Calculated properties

orthorhombic Pt5Mg2Sb (space group Pbam) | r²SCAN | total DOS at the Fermi energy calculated with SOC 0.43 per eV per atom